Task: estimate the DFT-PBE result for a (100)-oriented surface of orthorhombic TiVO4 (space group Cmmm, #65) (slab thickness = 12.9 Å) (remark: doubtful: it includes the strain energy of another functional's geometry).
Answer: surface energy per unit area 0.22 J m-2